Q: What does r2SCAN+rVV10 give for SiH2I2 adsorbed on chlorinated rutile TiO2(110), with 2.6 terminal Cl and 2.6 bridging Cl per nm² (coverage 0.87 per nm², intact)?
A: The substrate deformation energy E$_{def}$,sub is 0.11 eV, the adsorbate deformation energy is 0.02 eV, the adsorbate-surface interaction energy E$_{int}$ at the adsorbed geometry is -0.94 eV, the ΔE$_c$,nl on adsorption (nonlocal dispersion term) is -0.52 eV, the change in zero-point vibrational energy on adsorption is 0.02 eV and the highest adsorbate harmonic frequency is 2298 cm-1.

Task: estimate the r2SCAN+rVV10 result for SF$_6$ on a fluorinated rutile SnO$_2$(110) slab with 4.7 terminal and 4.7 bridging F per square nanometre (molecular adsorption, coverage 0.78 nm⁻²).
Answer: substrate deformation energy E$_{def}$,sub 0.00 eV, adsorbate deformation energy 0.00 eV, adsorbate-surface interaction energy E$_{int}$ at the adsorbed geometry -0.31 eV and ΔE$_c$,nl on adsorption (nonlocal dispersion term) -0.23 eV

Task: estimate the r2SCAN+rVV10 result for trisilylamine adsorbed on bare bixbyite In2O3(111) (molecular adsorption, coverage 0.56 nm⁻²) (remark: at best metastable, as a reacted form is lower in r2SCAN+rVV10).
Answer: substrate deformation energy E$_{def}$,sub 0.31 eV, adsorbate deformation energy 1.65 eV, adsorbate-surface interaction energy E$_{int}$ at the adsorbed geometry -3.38 eV and ΔE$_c$,nl on adsorption (nonlocal dispersion term) -0.54 eV

Task: estimate the r2SCAN+rVV10 result for (2,4-dimethylpentadienyl)(ethylcyclopentadienyl)ruthenium adsorbed on bare α-MoO3(010) (molecular adsorption, coverage 0.77 nm⁻²) (remark: the gap nearly closes, so it's sensitive to the cell and method).
Answer: substrate deformation energy E$_{def}$,sub 0.11 eV, adsorbate deformation energy 0.30 eV, adsorbate-surface interaction energy E$_{int}$ at the adsorbed geometry -1.52 eV and ΔE$_c$,nl on adsorption (nonlocal dispersion term) -0.51 eV

Q: What does r2SCAN+rVV10 give for SiH$_2$Cl$_2$/NiO(100), clean surface (molecular adsorption, coverage 0.73 nm⁻²) (remark: no Hubbard U)?
A: The substrate deformation energy E$_{def}$,sub is 0.98 eV, the adsorbate deformation energy is 3.19 eV, the adsorbate-surface interaction energy E$_{int}$ at the adsorbed geometry is -5.85 eV, the ΔE$_c$,nl on adsorption (nonlocal dispersion term) is -0.40 eV, the change in zero-point vibrational energy on adsorption is 0.03 eV and the highest adsorbate harmonic frequency is 2247 cm-1.

Task: estimate the r2SCAN+rVV10 result for aniline adsorbed on 4H-SiC(000-1), with one H on each top C atom (molecular adsorption, coverage 1.02 nm⁻²).
Answer: substrate deformation energy E$_{def}$,sub 0.00 eV, adsorbate deformation energy 0.00 eV, adsorbate-surface interaction energy E$_{int}$ at the adsorbed geometry -0.51 eV and ΔE$_c$,nl on adsorption (nonlocal dispersion term) -0.37 eV

Task: estimate the r2SCAN+rVV10 result for ZnEt2 adsorbed on AlN(0001), with three F for every four top Al atoms (molecular adsorption, coverage 1.00 nm⁻²) (remark: the slab has an unscreened polarization field; at best metastable, as a reacted form is lower in r2SCAN+rVV10; a bond of the surface opens).
Answer: substrate deformation energy E$_{def}$,sub 1.83 eV, adsorbate deformation energy 1.43 eV, adsorbate-surface interaction energy E$_{int}$ at the adsorbed geometry -5.81 eV and ΔE$_c$,nl on adsorption (nonlocal dispersion term) -0.59 eV

Task: estimate the r2SCAN+rVV10 result for NH2 adsorbed on α-quartz SiO2(10-10) with 7.6 vicinal silanols per nm² (coverage 0.76 per nm², intact).
Answer: substrate deformation energy E$_{def}$,sub 0.19 eV, adsorbate deformation energy 0.01 eV, adsorbate-surface interaction energy E$_{int}$ at the adsorbed geometry -0.77 eV, ΔE$_c$,nl on adsorption (nonlocal dispersion term) -0.10 eV, change in zero-point vibrational energy on adsorption 0.10 eV and highest adsorbate harmonic frequency 3514 cm-1

Task: estimate the r2SCAN+rVV10 result for SiMe3(NMe2) adsorbed on InP(100)-(2×2), ending in P dimers with one H each (molecular adsorption, coverage 0.72 nm⁻²).
Answer: substrate deformation energy E$_{def}$,sub 0.01 eV, adsorbate deformation energy 0.03 eV, adsorbate-surface interaction energy E$_{int}$ at the adsorbed geometry -0.72 eV and ΔE$_c$,nl on adsorption (nonlocal dispersion term) -0.42 eV

Q: What does r2SCAN+rVV10 give for Ti(NMe2)4 adsorbed on fluorinated β-Ga2O3(010), with 2.9 terminal F and 8.7 bridging F per nm² (coverage 0.73 per nm², intact) (remark: the surface is metastable, as it has a lower form)?
A: The substrate deformation energy E$_{def}$,sub is 2.05 eV, the adsorbate deformation energy is 1.98 eV, the adsorbate-surface interaction energy E$_{int}$ at the adsorbed geometry is -7.70 eV and the ΔE$_c$,nl on adsorption (nonlocal dispersion term) is -0.96 eV.

Q: What does r2SCAN+rVV10 give for Hf(NMe2)4 adsorbed on bare ZrN(100) (coverage 0.73 per nm², intact)?
A: The substrate deformation energy E$_{def}$,sub is 0.44 eV, the adsorbate deformation energy is 2.12 eV, the adsorbate-surface interaction energy E$_{int}$ at the adsorbed geometry is -6.01 eV and the ΔE$_c$,nl on adsorption (nonlocal dispersion term) is -1.21 eV.

Task: estimate the r2SCAN+rVV10 result for Pt(MeCp)Me3 adsorbed on Ge(100)-(2×1), with one Cl on each dimer atom (coverage 0.78 per nm², intact).
Answer: substrate deformation energy E$_{def}$,sub 0.00 eV, adsorbate deformation energy 0.01 eV, adsorbate-surface interaction energy E$_{int}$ at the adsorbed geometry -0.51 eV and ΔE$_c$,nl on adsorption (nonlocal dispersion term) -0.37 eV

Task: estimate the r2SCAN+rVV10 result for BCl$_3$/GaP(110), clean surface (molecular adsorption, coverage 0.80 nm⁻²).
Answer: substrate deformation energy E$_{def}$,sub 0.46 eV, adsorbate deformation energy 1.94 eV, adsorbate-surface interaction energy E$_{int}$ at the adsorbed geometry -3.82 eV, ΔE$_c$,nl on adsorption (nonlocal dispersion term) -0.36 eV, change in zero-point vibrational energy on adsorption 0.01 eV and highest adsorbate harmonic frequency 749 cm-1

Task: estimate the r2SCAN+rVV10 result for clean β-Si$_3$N$_4$(10$\bar{1}$0) with an adsorbed N atom (coverage of 0.76 nm⁻²) (remark: a bond of the surface opens).
Answer: substrate deformation energy E$_{def}$,sub 2.10 eV, adsorbate-surface interaction energy E$_{int}$ at the adsorbed geometry -6.30 eV, ΔE$_c$,nl on adsorption (nonlocal dispersion term) -0.04 eV, change in zero-point vibrational energy on adsorption 0.10 eV and highest adsorbate harmonic frequency 790 cm-1

Q: What does r2SCAN+rVV10 give for InCl$_3$ adsorbed on the clean m-ZrO$_2$($\bar{1}$11) surface (molecular adsorption, coverage 0.75 nm⁻²)?
A: The substrate deformation energy E$_{def}$,sub is 1.06 eV, the adsorbate deformation energy is 0.98 eV, the adsorbate-surface interaction energy E$_{int}$ at the adsorbed geometry is -5.02 eV, the ΔE$_c$,nl on adsorption (nonlocal dispersion term) is -0.49 eV, the change in zero-point vibrational energy on adsorption is 0.03 eV and the highest adsorbate harmonic frequency is 370 cm-1.

Task: estimate the r2SCAN+rVV10 result for EtOH adsorbed on GaN(0001), with H on three in four of the top Ga atoms (molecular adsorption, coverage 0.95 nm⁻²) (remark: the slab has an unscreened polarization field).
Answer: substrate deformation energy E$_{def}$,sub 0.21 eV, adsorbate deformation energy 0.06 eV, adsorbate-surface interaction energy E$_{int}$ at the adsorbed geometry -1.88 eV and ΔE$_c$,nl on adsorption (nonlocal dispersion term) -0.26 eV